Calculated properties

* W(110) (clean surface), reaction [C6H5N]H* + Mo(NtBu)2(NMe2)2 → [C6H5N]Mo(NtBu)2(NMe2)* + HNMe2 (Mo(NtBu)2(NMe2)2 = bis(tert-butylimido)bis(dimethylamido)molybdenum) at a full inhibitor layer of aniline (bound by aniline → C6H6N* + ½ H2; 2.7 per nm²), 1.48 nm² cell, gas at 10 Pa: transition-state theory on r²SCAN+rVV10 (remark: not checked against measurements; with estimated vibrations) Arrhenius activation energy for desorption of the gaseous product at 250 °C 0.58 eV, log₁₀ of the Arrhenius prefactor for desorption of the gaseous reaction product, in s⁻¹, at 250 °C 16.8, common logarithm of k$_{des}$ in s⁻¹ for the volatile product at 250 °C 11.3